Computed values

PET-OMat-S (machine-learned potential) run on Zn3Mg3SSe5 in Cm, (2,2) superlattice finished: mean atomic volume = 24.6 Å3/atom
GGA-PBE run on Ti2ZrHfSi2Ge2 in Pm, (2,2) superlattice finished: mean atomic volume = 16.9 Å3/atom
GGA-PBE run on Ge2SnSiO8 in P1, (1,1) superlattice finished: mean atomic volume = 16.2 Å3/atom
PET-OMat-S (machine-learned potential) run on Bi3Sn3Th2 in R-3m, (2,2) superlattice finished: mean atomic volume = 29.2 Å3/atom